{"formula": "Cu2InAlO4", "sg": "P-3m1", "case": "-2% (10-10) biaxial strain", "xc": "DFT (PBEsol)", "mean atomic volume [Å3/atom]": 11.5}